First-principles data

Formula	Functional	r_Ti–H (new bond in product 1) [Å]	Mayer bond index for the Ti-H bond formed in the first product	Hirshfeld atomic charge of titanium in product 1 [e]
the gas-phase ligand exchange TiH3Cl + BH3 → TiH4 + BH2Cl	ωB97X-D3(BJ)	1.69	0.97	0.57